Calculated properties

Co2V2O7 [C2/m], (110) surface, 9.8 Å film; HSE06; ionization energy: 7.8 eV
NaTl2CrCl6 [P-3m1, #164], (11-20) facet, thickness t = 13.8 Å; r2SCAN; ionization energy: 6.9 eV